Task: estimate the HSE06 result for a Si dangling bond (backed by three Si, a model of the Pb1 centre) near the interface of model 3 of the SiO2/Si(001) interface (depth in Si = 1.1 Å, relative to interface 1) (remark: one site in one model; this method failed its lab check).
Answer: E(+1/0) − E_V, with E_V of Si 0.12 eV and E(0/-1) − E_V, with E_V of Si 1.08 eV

Q: What does HSE06 give for a Si dangling bond (backed by three Si) near the interface of HfO2/nitrided SiO2 on Si(001) (0.5 Å into the Si from interface 4, the lower (001) face of Si against SiO2) (remark: one site in one model; this method failed its lab check)?
A: The E(+1/0) − E_V, with E_V of Si is 0.01 eV, the E_CBM(Si) − ε(+1/0) is 1.11 eV, the ε(+1/0) − E_VBM, a-HfO2 is 3.15 eV, the depth of the (+1/0) defect level below the conduction band edge of amorphous HfO2 is 2.41 eV, the ε(+1/0) − E_VBM, a-SiO2 is 3.97 eV and the depth of the (+1/0) defect level below the conduction band edge of amorphous SiO2 is 3.51 eV.